First-principles data

When HfTiIn (P4/nmm) is calculated with PET-OMat-S (machine-learned potential), the elastic constant C44 is 6.99 GPa and the Poisson's ratio (Hill average) is 0.387.
When AgZn2AlTe4 (I-42m) is calculated with HSE06, the elastic Debye temperature is 212.0 K.
We ran PBEsol on Sr<sub>2</sub>ZnTe<sub>2</sub>F<sub>2</sub> (P-4m2) (remark: doubtful: two programs disagree under PBEsol) and found that its birefringence (extraordinary less ordinary index) is -0.335.
When Sc<sub>6</sub>Zn<sub>2</sub>CO (Fm-3m) is calculated with r²SCAN, the formation energy is -1.09 eV/atom.
We ran r²SCAN on Li2AcAlTe3S (Cm) and found that its hole mass (harmonic mean over directions) is 0.606 m_e and its highest zone-centre vibration of the computed cell is 434.0 cm⁻¹.
When Sr<sub>2</sub>Ca<sub>2</sub>Mg<sub>2</sub>AsP<sub>3</sub> (Cm) (strained +1.5% in shear between [001] and [010]) is calculated with PBEsol (remark: without LO-TO splitting), the highest zone-center phonon is 346 cm-1.
We ran PBEsol on ZrAlB4 (Pmmm) (1 + 1 superlattice) and found that its volume is 9.3 Å³/atom.
We ran PBEsol on TaAu<sub>5</sub> (Amm2) and found that its density of states within about 0.4 eV of the Fermi level is 0.395 states/eV per atom.
We ran BEEF-vdW on AuAgIn<sub>4</sub> (P4/mmm) and found that its density of states within about 0.4 eV of the Fermi level is 0.387 states/eV per atom.
We ran PBEsol on Cs<sub>2</sub>TlCl<sub>3</sub> (Immm) ((001) plane strained biaxially by -0.75%) and found that its computed smallest direct gap is 4.002 eV.
We ran SevenNet-l3i5+D3(BJ) (machine-learned potential) on ZnBiI (Cmcm) (remark: doubtful: it relaxed to a cell whose proportions differ from the given one's by over 8%) and found that its formation energy is -0.25 eV/atom.
When CsRbKSb (F-43m) is calculated with PBEsol, the lowest optical phonon at the zone centre (negative if imaginary) is 46.90 cm⁻¹ and the birefringence (extraordinary less ordinary index) is 0.000.